compound, space group, case, functional, remark, result
Sc2Zr3Zn2, R3m, -, BEEF-vdW, "doubtful: the average over energy may be far from the value at the Fermi level itself, and can even change the other way", density of states within about 0.2 eV of the Fermi level 0.633 states/eV per atom
CuRbF3, -, "(100) surface slab, about 12 Å thick, with hydrogen in place of the outermost fluorine", r2SCAN, -, density of states within about 0.2 eV of the Fermi level 0.150 states/eV per atom; largest spin moment on one atom 0.724 μB
V3Mo8, C2/m, "(100) surface, 14.1 Å film", LDA, -, density of states within about 0.2 eV of the Fermi level 0.790 states/eV per atom
Y2C, -, "(10-11) surface slab, about 9 Å thick, with scandium in place of the outermost yttrium", WC, -, density of states within about 0.2 eV of the Fermi level 0.983 states/eV per atom